Calculated properties

r2SCAN on HSE06 geometries gives C on Ge's site next to N on Ge's site in diamond-cubic Ge (Fd-3m) (at the measured lattice, charge -2, spin 1/2, about C1 symmetry, nucleus: Ge with 4 Ge at 2.45 to 2.53 Å, 2.53 Å from the atom with the most spin) (remark: probably depends on the cell's size; rough, as it's sensitive to the k-mesh; the isotropic part lacks core polarization) an isotropic ⁷³Ge hyperfine constant of -23.6 MHz and a b(⁷³Ge) (hyperfine tensor with A∥ = a + 2b) of -3.30 MHz.